Calculated properties

Sn3PtTe8 [P-3m1] / LDA / volume per atom: 28.4 Å3/atom
Sn3Ge4SeTe6 [Cm], -3% biaxial strain in the (001) plane / PBEsol / volume per atom: 27.0 Å3/atom